{"formula": "hexagonal ordered Ta0.5Nb0.5Co3", "sg": "P-6m2", "case": "neutral vacant cobalt site (Va_{Co}) (site 2 of 2), 24-site supercell", "xc": "GGA-PBE", "electronic density of states near the Fermi level (within about 0.4 eV) [states/eV per atom]": 1.101}
{"formula": "A15 Nb3Pt", "sg": "Pm-3n", "case": "neutral Nb vacancy, 32-atom cell", "xc": "GGA-PBEsol", "electronic density of states near the Fermi level (within about 0.4 eV) [states/eV per atom]": 0.987}
{"formula": "monoclinic TaW3Mo2", "sg": "Cm", "case": "zirconium incorporated on the tantalum sublattice (Zr_{Ta}), x_Zr = 25%", "xc": "GGA-PBEsol", "remark": "doubtful: the average over energy may be far from the value at the Fermi level itself, and can even change the other way", "electronic density of states near the Fermi level (within about 0.4 eV) [states/eV per atom]": 0.450}
{"formula": "Nb2Si3C5", "sg": "Imm2", "xc": "rVV10", "electronic density of states near the Fermi level (within about 0.4 eV) [states/eV per atom]": 0.497}
{"formula": "cubic AuCd3", "sg": "Pm-3m", "case": "gallium incorporated on the gold sublattice (Ga_{Au}), 1 of 8 replaced", "xc": "WC", "electronic density of states near the Fermi level (within about 0.4 eV) [states/eV per atom]": 0.281}
{"formula": "A15 Nb3Sn", "case": "neutral carbon at an interstitial site (C_{i}), 32-site supercell", "xc": "r²SCAN", "remark": "doubtful", "electronic density of states near the Fermi level (within about 0.4 eV) [states/eV per atom]": 0.821}
{"formula": "tetragonal ordered Al0.5In0.5Sb", "sg": "P4/mmm", "xc": "RPBE", "remark": "doubtful", "electronic density of states near the Fermi level (within about 0.4 eV) [states/eV per atom]": 0.526}
{"formula": "Heusler Co2FeSi", "case": "aluminum incorporated on the silicon sublattice (Al_{Si}), 1 of 8 replaced", "xc": "LDA", "remark": "doubtful", "electronic density of states near the Fermi level (within about 0.4 eV) [states/eV per atom]": 0.860, "spin polarisation in the vicinity of the Fermi level [%]": -47.36}
{"formula": "cubic Fe6ZnHgC2", "sg": "Fm-3m", "xc": "GGA-PBEsol", "electronic density of states near the Fermi level (within about 0.4 eV) [states/eV per atom]": 0.961, "spin polarisation in the vicinity of the Fermi level [%]": -42.20, "max. atomic spin moment ms [Bohr magnetons]": 1.532}
{"formula": "hexagonal HfWN2", "sg": "P-6m2", "case": "neutral nitrogen self-interstitial (N_{i}), 36-site supercell", "xc": "GGA-PBE", "electronic density of states near the Fermi level (within about 0.4 eV) [states/eV per atom]": 0.120}
{"formula": "CdSiH6", "sg": "R-3", "case": "Ga substituting for Si, 1 in 4", "xc": "GGA-PBEsol", "electronic density of states near the Fermi level (within about 0.4 eV) [states/eV per atom]": 0.108}
{"formula": "cubic ordered Hf0.75Zr0.25N", "sg": "Pm-3m", "case": "carbon incorporated on the nitrogen sublattice (C_{N}) (next to 6 Hf), x_C = 12.5%", "xc": "GGA-PBE", "electronic density of states near the Fermi level (within about 0.4 eV) [states/eV per atom]": 0.300}
{"formula": "trigonal NbWSSe3", "sg": "P3m1", "case": "neutral tungsten antisite on the selenium site (W_{Se}) (site 2 of 3), 24-site supercell", "xc": "rev-vdW-DF2", "electronic density of states near the Fermi level (within about 0.4 eV) [states/eV per atom]": 0.555}
{"formula": "tetragonal BaTaAu4Al4", "sg": "P4mm", "xc": "vdW-DF-C09", "electronic density of states near the Fermi level (within about 0.4 eV) [states/eV per atom]": 0.492}
{"formula": "ε-W2C", "xc": "r²SCAN", "electronic density of states near the Fermi level (within about 0.4 eV) [states/eV per atom]": 0.535}
{"formula": "rhombohedral Ta2V3Mn", "sg": "R-3m", "xc": "r²SCAN", "electronic density of states near the Fermi level (within about 0.4 eV) [states/eV per atom]": 0.506}